compound & symmetry & case & theory & remark & result \\
\hline
cubic In$_{2}$O$_{3}$ & - & silver substitutional on indium, In site type: 6 × O at mean 2.19 Å, spin polarization 0 μB at q = 0 and 1 μB at q = -1 & DD-r2SCAN & the host also self-traps holes; such barriers missed their lab check, and real ones can be far lower & classical h⁺ capture barrier (CCD curve crossing, q$_{initial}$ = -1) 0.54 eV; Marcus barrier for hole capture in charge state -1 0.32 eV \\
HfZrO4 & Pc & Mg on Hf's site next to interstitial H, net spin 1 μB at charge 0 and 0 μB at charge -1, in a metastable form at charge 0 & DD-r2SCAN & one charge is never the lowest (negative U); such barriers missed their lab check, and real ones can be far lower & classical electron trapping barrier from configuration-coordinate potential energy curves, defect charge 0 before capture 1.92 eV \\